Calculated properties

When cubic Ag (Fm-3m) (in shear on (111) along [11-2], other stresses relaxed) is calculated with DFT (r2SCAN), the shear modulus G at small strain is 18.3 GPa. When rhombohedral Al2O3 (R-3c) (corundum-type structure, in shear on (0001) along [1-100], other stresses relaxed) is calculated with DFT (r2SCAN), the shear modulus G at small strain is 151 GPa. We ran DFT (r2SCAN) on Ir (Fm-3m) (in shear on (111) along [1-10], other stresses relaxed) and found that its shear modulus G at small strain is 214 GPa. We ran DFT (r2SCAN) on cubic Mo (Im-3m) (in shear on (112) along [-1-11], other stresses relaxed) and found that its shear modulus G at small strain is 135 GPa.